[r²SCAN] monoclinic CaFeO₄ in P2/c, monoclinic (remark: without scattering by spins): lattice thermal conductivity along a at 300 K by the Boltzmann equation in r2SCAN = 3.31 W/(m K), lattice thermal conductivity along b at 300 K by the Boltzmann equation in r2SCAN = 2.06 W/(m K), lattice thermal conductivity along c at 300 K by the Boltzmann equation in r2SCAN = 5.41 W/(m K), mean lattice thermal conductivity with one isotope of each element at 300 K by the Boltzmann equation in r2SCAN = 3.57 W/(m K), lattice thermal conductivity in its best direction at 300 K by the Boltzmann equation in r2SCAN = 5.42 W/(m K)
[r²SCAN+rVV10] monoclinic Cu₂CdGeTeS₃ in Cm, monoclinic: lattice thermal conductivity along a at 300 K by the Boltzmann equation in r2SCAN = 3.93 W/(m K), lattice thermal conductivity along b at 300 K by the Boltzmann equation in r2SCAN = 3.67 W/(m K), lattice thermal conductivity along c at 300 K by the Boltzmann equation in r2SCAN = 3.44 W/(m K), free path beyond which half of the heat is carried at 300 K by the Boltzmann equation in r2SCAN = 129.2 nm, mean lattice thermal conductivity with one isotope of each element at 300 K by the Boltzmann equation in r2SCAN = 3.63 W/(m K), share of the heat-carrying phonons' scattering that is by four-phonon collisions at 300 K by the Boltzmann equation in r2SCAN = 16.0 %